Relaxed structures from a DFT study of Zr substituting for Al at the Σ5 (310)[001] symmetric tilt grain boundary in θ-CuAl2

They can include metastable forms and reference structures, such as a clean host or a free molecule. Learned potentials proposed many of the starting structures, and made any amorphous part.

A slab (112 Al and 56 Cu atoms), relaxed in r2SCAN with the first 28 atoms held:
168
Lattice="9.5995 0 0 -2.3999 9.4891 0 0 0 38.23" pbc="T T F"
Cu -1.171 4.779 16.171
Cu 1.175 4.779 16.171
Cu 3.628 4.779 16.171
Cu 5.974 4.779 16.171
Al 2.402 2.585 16.505
Al 7.201 2.585 16.505
Al 0.002 8.845 16.641
Al 4.801 8.845 16.641
Al 0.002 6.408 18.136
Al 4.801 6.408 18.136
Cu 1.198 1.093 18.152
Cu 3.605 1.093 18.152
Cu 5.998 1.093 18.152
Cu 8.405 1.093 18.152
Al 0.002 3.423 18.158
Al 4.801 3.423 18.158
Al 2.402 5.254 18.166
Al 7.201 5.254 18.166
Al 2.402 8.339 18.163
Al 7.201 8.339 18.163
Al 0.002 8.835 19.67
Al 4.801 8.835 19.67
Al 2.402 2.576 19.808
Al 7.201 2.576 19.808
Cu -1.171 4.767 20.154
Cu 1.176 4.767 20.154
Cu 3.628 4.767 20.154
Cu 5.975 4.767 20.154
Al 2.42 2.68 5.864
Al 2.478 0.097 6.467
Al -0.073 6.917 6.531
Al 6.916 0.032 6.566
Al 4.864 6.863 6.588
Cu 1.221 4.747 6.739
Cu -1.182 4.746 6.823
Cu 3.636 4.674 6.759
Cu 6.012 4.703 6.827
Al 4.876 2.471 7.057
Al 7.131 8.842 7.061
Al 0.005 2.623 7.197
Al 2.432 6.359 8.25
Al 7.219 6.399 8.239
Al 7.198 3.189 8.36
Cu 1.212 0.981 8.613
Cu 3.594 0.974 8.623
Cu 8.384 0.967 8.598
Al 2.441 3.264 8.557
Cu 5.985 0.951 8.655
Al 0.005 8.245 8.929
Al 0.041 5.038 9.016
Al 4.805 5.027 9.024
Al 4.797 8.234 8.963
Al -0.008 2.58 10.177
Al 4.809 2.575 10.183
Al 7.203 8.932 10.272
Al 2.392 8.952 10.293
Cu -1.194 6.69 10.52
Cu 1.212 6.715 10.511
Cu 3.609 6.709 10.532
Cu 6.019 6.686 10.519
Al 7.213 4.438 10.755
Al 2.402 1.236 10.879
Al 7.211 1.243 10.866
Al 2.411 4.506 10.856
Al -0.009 5.139 12.143
Al 4.818 5.131 12.141
Al -0.001 8.322 12.096
Al 4.81 8.327 12.098
Cu 1.206 2.886 12.413
Cu 3.604 2.885 12.424
Cu 6.007 2.881 12.41
Cu 8.403 2.885 12.412
Al 0 0.637 12.687
Al 4.802 0.64 12.704
Al 2.407 6.984 12.762
Al 7.209 6.972 12.764
Al 7.199 4.543 13.942
Al 2.4 4.552 13.945
Al 2.4 1.344 14.07
Al 7.203 1.343 14.071
Cu -1.196 8.598 14.361
Cu 1.199 8.597 14.364
Cu 3.605 8.596 14.373
Cu 5.997 8.594 14.362
Al 0.001 6.34 14.544
Al 4.802 6.336 14.54
Al 0.003 3.154 14.631
Al 4.804 3.153 14.637
Al -0.002 0.764 15.907
Al 4.798 0.766 15.909
Al 2.401 6.984 15.895
Al 7.202 6.984 15.892
Al 0 0.746 20.405
Al 4.8 0.749 20.409
Al 2.401 6.971 20.434
Al 7.199 6.97 20.434
Al 0.005 3.138 21.675
Al 4.805 3.14 21.677
Al 0.002 6.32 21.792
Al 4.802 6.32 21.792
Cu -1.195 8.58 21.953
Cu 1.198 8.579 21.957
Cu 3.605 8.579 21.954
Cu 5.998 8.58 21.958
Al 2.404 1.326 22.243
Al 7.201 1.325 22.242
Al 2.4 4.53 22.381
Al 7.201 4.531 22.382
Al 0.005 0.615 23.631
Al 4.804 0.616 23.629
Al 2.407 6.954 23.566
Al 7.207 6.954 23.565
Cu 1.206 2.859 23.893
Cu 3.603 2.861 23.891
Cu 6.006 2.859 23.893
Cu 8.403 2.861 23.89
Al 0.005 5.107 24.182
Al 4.804 5.107 24.183
Al 0.002 8.298 24.217
Al 4.802 8.297 24.217
Al 2.406 1.22 25.434
Al 7.208 1.219 25.433
Al 2.406 4.424 25.534
Al 7.206 4.424 25.534
Cu -1.191 6.674 25.813
Cu 1.206 6.673 25.809
Cu 3.608 6.674 25.814
Cu 6.006 6.673 25.809
Al 2.407 8.913 26.049
Al 0.006 2.602 26.123
Al 4.806 2.602 26.123
Al 7.207 8.913 26.052
Al 0.008 5.012 27.339
Al 4.808 5.012 27.338
Al 0.011 8.228 27.452
Al 4.811 8.228 27.451
Cu 1.213 0.976 27.672
Cu 3.604 0.977 27.67
Cu 6.013 0.977 27.671
Cu 8.404 0.977 27.67
Al 2.405 3.211 27.942
Al 7.206 3.211 27.942
Al 2.405 6.375 28.047
Al 7.205 6.375 28.046
Al 0.005 2.526 29.245
Al 4.806 2.526 29.244
Al 2.41 8.836 29.191
Al 7.21 8.835 29.19
Cu -1.189 4.747 29.589
Cu 1.202 4.747 29.588
Cu 3.611 4.747 29.588
Cu 6.001 4.747 29.586
Al 2.407 0.629 29.932
Al 7.207 0.63 29.931
Al 0.004 6.981 29.866
Al 4.804 6.981 29.865
Al 2.405 6.386 31.031
Al 7.204 6.385 31.031
Al 2.411 3.05 31.089
Al 7.209 3.05 31.088
Cu -1.205 8.519 31.42
Cu 1.215 8.518 31.419
Cu 3.594 8.52 31.42
Cu 6.015 8.518 31.418
Al 0.001 1.197 31.63
Al 4.801 1.198 31.629
Al 0.012 3.913 31.703
Al 4.812 3.915 31.704

A slab (111 Al, 56 Cu and 1 Zr atoms), relaxed in r2SCAN with the first 28 atoms held:
168
Lattice="9.5995 0 0 -2.3999 9.4891 0 0 0 38.23" pbc="T T F"
Cu -1.171 4.779 16.171
Cu 1.175 4.779 16.171
Cu 3.628 4.779 16.171
Cu 5.974 4.779 16.171
Al 2.402 2.585 16.505
Al 7.201 2.585 16.505
Al 0.002 8.845 16.641
Al 4.801 8.845 16.641
Al 0.002 6.408 18.136
Al 4.801 6.408 18.136
Cu 1.198 1.093 18.152
Cu 3.605 1.093 18.152
Cu 5.998 1.093 18.152
Cu 8.405 1.093 18.152
Al 0.002 3.423 18.158
Al 4.801 3.423 18.158
Al 2.402 5.254 18.166
Al 7.201 5.254 18.166
Al 2.402 8.339 18.163
Al 7.201 8.339 18.163
Al 0.002 8.835 19.67
Al 4.801 8.835 19.67
Al 2.402 2.576 19.808
Al 7.201 2.576 19.808
Cu -1.171 4.767 20.154
Cu 1.176 4.767 20.154
Cu 3.628 4.767 20.154
Cu 5.975 4.767 20.154
Al 2.412 0.141 6.518
Al 7.212 0.14 6.517
Al 0.006 6.915 6.589
Al 4.809 6.915 6.589
Cu -1.179 4.747 6.79
Cu 1.201 4.749 6.789
Cu 3.621 4.748 6.792
Cu 6.001 4.748 6.788
Al 2.413 8.763 7.139
Al 7.213 8.761 7.139
Al 0.011 2.616 7.181
Al 4.81 2.616 7.182
Al 2.408 3.214 8.348
Al 7.209 3.214 8.347
Al 2.412 6.342 8.287
Al 7.212 6.341 8.287
Cu 1.214 0.978 8.627
Cu 3.604 0.978 8.627
Cu 6.014 0.979 8.627
Cu 8.405 0.978 8.626
Al 0.015 5.066 9.021
Al 4.816 5.065 9.021
Al 0.011 8.246 8.975
Al 4.811 8.247 8.976
Al 0.005 2.604 10.165
Al 4.804 2.604 10.165
Al 2.41 8.93 10.276
Al 7.21 8.931 10.276
Cu -1.19 6.697 10.547
Cu 1.216 6.697 10.547
Cu 3.609 6.697 10.547
Cu 6.016 6.698 10.548
Al 2.411 4.451 10.759
Al 7.211 4.451 10.757
Al 2.406 1.226 10.879
Al 7.206 1.226 10.878
Al 0.007 5.127 12.143
Al 4.807 5.127 12.143
Al 0.008 8.324 12.115
Al 4.807 8.325 12.114
Cu 1.205 2.885 12.399
Cu 3.602 2.885 12.403
Cu 6.005 2.885 12.398
Cu 8.402 2.886 12.402
Al 0.003 0.638 12.689
Al 4.803 0.638 12.688
Al 2.411 6.974 12.778
Al 7.21 6.974 12.778
Al 2.4 4.54 13.942
Al 7.199 4.54 13.942
Al 2.402 1.351 14.065
Al 7.201 1.351 14.064
Cu -1.194 8.602 14.369
Cu 1.2 8.6 14.368
Cu 3.605 8.602 14.369
Cu 6 8.601 14.367
Al 0.002 6.339 14.54
Al 4.802 6.339 14.541
Al 0.003 3.156 14.626
Al 4.803 3.157 14.626
Al -0.002 0.772 15.909
Al 4.799 0.772 15.908
Al 2.401 6.985 15.894
Al 7.2 6.984 15.893
Al -0.001 0.754 20.406
Al 4.801 0.758 20.406
Al 2.404 6.973 20.432
Al 7.2 6.973 20.433
Al 0.005 3.142 21.686
Al 4.803 3.143 21.684
Al 0.004 6.327 21.783
Al 4.801 6.326 21.784
Cu -1.194 8.583 21.945
Cu 1.2 8.586 21.946
Cu 3.608 8.591 21.951
Cu 5.997 8.587 21.956
Al 2.399 1.33 22.25
Al 7.204 1.335 22.242
Al 2.399 4.531 22.382
Al 7.2 4.53 22.384
Al 2.414 6.963 23.547
Al 0.007 0.615 23.633
Al 4.802 0.627 23.622
Al 7.205 6.961 23.554
Cu 1.204 2.86 23.906
Cu 3.602 2.87 23.899
Cu 6.007 2.863 23.902
Cu 8.398 2.856 23.901
Al 0.006 5.102 24.169
Al 4.802 5.115 24.177
Al 0.005 8.301 24.198
Al 4.805 8.323 24.222
Al 2.408 1.208 25.428
Al 7.203 1.228 25.477
Al 2.407 4.431 25.546
Al 7.206 4.429 25.539
Cu -1.188 6.679 25.793
Cu 1.207 6.687 25.781
Cu 3.609 6.694 25.791
Cu 6.008 6.685 25.797
Al 2.422 8.931 26.041
Al 0.008 2.581 26.139
Al 4.8 2.596 26.131
Al 7.193 8.922 26.06
Al 0.016 5.015 27.301
Al 4.798 5.038 27.309
Al 0.014 8.223 27.444
Al 4.807 8.236 27.46
Cu 1.208 0.953 27.673
Cu 3.613 0.965 27.656
Cu 6.011 0.994 27.735
Cu 8.4 0.986 27.747
Al 7.208 3.216 27.94
Al 2.399 3.192 27.957
Al 2.408 6.375 28.017
Al 7.203 6.402 28.025
Al 2.425 8.789 29.191
Al 7.192 8.801 29.211
Al 4.78 2.535 29.324
Al 0.029 2.555 29.317
Cu 3.605 4.746 29.526
Cu -1.194 4.788 29.512
Cu 1.209 4.765 29.528
Cu 5.999 4.767 29.509
Al 2.428 0.504 29.891
Al 4.779 6.942 29.888
Al 0.026 6.96 29.868
Al 7.19 0.675 30.074
Al 7.211 3.192 31.102
Al 7.199 6.234 31.207
Zr 2.4 2.926 31.305
Al 2.414 6.081 31.352
Cu 1.232 8.396 31.439
Cu 3.574 8.421 31.42
Cu -1.209 8.472 31.445
Cu 6.02 8.466 31.422
Al 4.788 1.151 31.642
Al -0.031 1.208 31.651
Al 4.847 4.23 31.714
Al -0.033 4.261 31.715
